| Formula | Case | Functional | Remark | Binding energy to a neighbouring Ru vacancy (positive if they attract) [eV] | Barrier to hop into a neighbouring Ru vacancy [eV] |
|---|---|---|---|---|---|
| substitutional Rh on the Ru site in amorphous Ru50Ta50 | mean over sites | RPBE on r2SCAN geometries | not checked against measurements; a learned potential made the glass; only 2 sites gave a value; sites were chosen for an easy hop of the host's atom | 0.08 | 0.61 |